First-principles data

| Formula | System | Functional | Remark | Result |
|---|---|---|---|---|
| HfO2-on-SiO2 dielectric stack on the (001) surface of silicon | added Al atom (bonded to 1 O at 1.70 Å and 2 Si at 2.38 Å; 0.7 Å into the Si from the Si/SiO2 interface at the channel's upper face) at a Si dangling bond (backed by two Si and one O) with Al in place of the Si (charge 0; 0.7 Å into the Si from the Si/SiO2 interface at the channel's upper face) in a stack | r2SCAN ΔSCF on HSE06 geometries | atoms' shifts narrowly missed their lab check; one small model of the interface | Si-VBM-referenced Al 2p binding energy Eb with single-line calibration to experiment 73.34 eV |
| amorphous Al2O3 between Mo(110) electrodes with 6.2 more O per nm² | Al atom (bonded to 4 O at 1.79 to 2.08 Å; 1.9 Å from the defect's centre; 2.9 Å into the amorphous Al2O3 from the electrode's outer plane) at an O vacancy (3.7 Å into the amorphous Al2O3 from the electrode's outer plane) in a stack | PBEsol ΔSCF on r2SCAN geometries | atoms' shifts narrowly missed their lab check; one small model of the interface; the stack has a lower, rebuilt form; a final state screened by an electron from the metal, up to 1 eV under the poorly screened one; the oxide's binding energies are probably too high | Al 2p XPS peak position in binding energy (EF = 0, calibrated to one measured peak) 75.06 eV |
| amorphous Al2O3 sandwiched between TiN(001) electrodes | Al atom (bonded to 1 N at 1.81 Å and 3 O at 1.81 to 1.84 Å; bonded to the added N; 3.6 Å into the amorphous Al2O3 from the electrode's outer plane) at N on O's site (2.1 Å into the amorphous Al2O3 from the electrode's outer plane) in a stack | LAK ΔSCF on r2SCAN geometries | atoms' shifts narrowly missed their lab check; one small model of the interface; the stack has a lower, rebuilt form; the oxide's binding energies are probably too high | Al 2p XPS peak position in binding energy (EF = 0, calibrated to one measured peak) 75.55 eV |